DFT results

Formula & Space group & Case & Functional & Remark & Result \\
\hline
cinnabar (HgS) & - & Cr replacing Hg, 1 in 12 & rev-vdW-DF2+U & - & total spin moment per cell 4.001 μB; maximum site-projected spin moment 3.712 μB \\
CuSiO$_3$ & Pmma & Zn replacing Cu, 1 in 8 & r2SCAN-L & not the ground state & total spin moment per cell 7 μB; maximum site-projected spin moment 0.670 μB \\
monoclinic Lu$_2$O$_3$ & - & P replacing O (site 2 of 5), 1 in 18 & DFT (PBEsol) & - & total spin moment per cell 1 μB; maximum site-projected spin moment 0.325 μB \\
BeCsBr$_3$ & C2/m & Te replacing Br (5-fold site), 1 in 24 & MS2 & - & total spin moment per cell 1 μB; maximum site-projected spin moment 0.449 μB \\
MnScF$_5$ & C2/c & neutral Cu interstitial defect, 28-atom cell & DFT-LDA & - & total spin moment per cell 19 μB; maximum site-projected spin moment 4.862 μB \\
Mn$_3$Nb$_2$Ge & R$\bar{3}$m & neutral Ge on the Nb site, 24-atom cell & HSEsol & doubtful & total spin moment per cell 31.71 μB \\
Pd$_3$V & Pm$\bar{3}$m & Mg replacing Pd, 1 in 24 & HISS & doubtful & total spin moment per cell 22.27 μB \\
NaKGeO$_3$ & Pna2$_1$ & neutral vacancy on the Ge sublattice, 48-atom cell & r2SCAN+D3(BJ) & - & total spin moment per cell 2 μB; maximum site-projected spin moment 0.714 μB \\
CdI$_3$ & C2 & Se replacing I (site 2 of 4), 1 in 36 & DFT (r2SCAN) & - & total spin moment per cell 1 μB; maximum site-projected spin moment 0.596 μB \\
KTe & P63/mmc & Sb substituting for Te, 1 in 16 & RS-DDH & - & total spin moment per cell 1 μB; maximum site-projected spin moment 0.426 μB \\
ZnSc$_4$N$_3$ & P6$_3$/mmc & Fe replacing Zn, 16.7% Fe & hybrid DFT (HSE06) & - & total spin moment per cell 1.529 μB; maximum site-projected spin moment 2.979 μB \\
SiO$_2$ & Im$\bar{3}$m & B replacing Si, 1 in 8 & DFT (r2SCAN) & - & total spin moment per cell 1 μB; maximum site-projected spin moment 0.215 μB \\
ZnMg$_7$O$_8$ & Cm & neutral vacancy on the Mg sublattice (site 6 of 7), 32-atom cell & HLE17 & - & total spin moment per cell 1.998 μB; maximum site-projected spin moment 0.564 μB \\
griceite (LiF) & - & neutral vacancy on the F sublattice, 32-atom cell & PBEsol+D3(BJ) & - & total spin moment per cell 1 μB; maximum site-projected spin moment 0.029 μB \\
W3MoS7Se & Pm & neutral W interstitial, 24-atom cell & r2SCAN+rVV10 & doubtful: the moment doesn't fit the electron count, so bands are partly filled on this k-mesh & total spin moment per cell 0.761 μB; maximum site-projected spin moment 0.175 μB \\
CuCsBr$_3$ & I4/mmm & neutral vacancy on the Br sublattice (site 2 of 2), 30-atom cell & r2SCAN+D4 & - & total spin moment per cell 1 μB; maximum site-projected spin moment 0.315 μB \\